r2SCAN predicts that an excess hydrogen atom in a-Ru₃₇Ta₃₇N₂₆ (one simulation cell, top saddle of the lowest-energy percolating diffusion path, with Ru at 1.67 Å, Ta at 1.78 Å and Ta at 1.81 Å, ZPE neglected) (remark: not checked against measurements; for H in metallic glasses such barriers are mostly above the measured ones; a learned potential made the glass) has an activation energy of permeation (per atom, from H2 gas) of 0.45 eV and an activation energy of diffusion of 0.64 eV. optB88-vdW//rev-vdW-DF2 gives RhO(cod) adsorbed on Rh(100) (cod: 1,5-cyclooctadiene) (remark: the same calculation in rev-vdW-DF2 missed its lab check) a formation energy (against Rh(s), CH4(g), H2O(g) and H2(g)) of 6.44 eV.